[RPBE//rev-vdW-DF2] reaction CoCp(CO)2* → Co(CO)2* + (Cp)* on Co/Si-terminated CoSi(100) precovered with 2.6 N(CH3)2 per nm², surface cell area 1.56 nm² (remark: no saddle, and the path may rise further): apparent barrier along the proposed path, referenced to the gas-phase reactant = 0.46 eV